Formula	Space group	Case	Theory	Remark	Result
A15 Cr3Rh	-	scandium substitutional on chromium, 1 in 24	r²SCAN	doubtful	DOS near E_F (about ±0.4 eV) 0.928 states/eV per atom; spin polarisation near the Fermi level 3.85 %; net magnetic moment of the simulation cell (spin only) 3.975 μ_B; largest single-site spin moment (m_max) 2.954 μ_B
Na3AuIn2	Fd-3m	-	mBEEF	-	DOS near E_F (about ±0.4 eV) 0.336 states/eV per atom
Ge2Si5C5Sn2	R3m	-	GFN1-xTB (tight binding)	-	DOS near E_F (about ±0.4 eV) 0.127 states/eV per atom
Hf2TiMoN2	Amm2	-	r²SCAN	-	DOS near E_F (about ±0.4 eV) 0.500 states/eV per atom
Ag8CuIn3	P3m1	neutral silver antisite on the copper site, 48-atom cell	r²SCAN	doubtful: the cells may differ in a second way, such as a distortion that only some of them made, so their differences needn't come from the stated change	DOS near E_F (about ±0.4 eV) 0.259 states/eV per atom
Ba4Mg4Pb3Ge	I4mm	-	mTASK	-	DOS near E_F (about ±0.4 eV) 0.040 states/eV per atom
Hf4Ti3CN6	R3m	sulfur substitutional on nitrogen (site 2 of 6), 16.7% S	r²SCAN	-	DOS near E_F (about ±0.4 eV) 0.371 states/eV per atom
Hf3Zr3TiN8	R-3m	-	HSE	doubtful	DOS near E_F (about ±0.4 eV) 0.157 states/eV per atom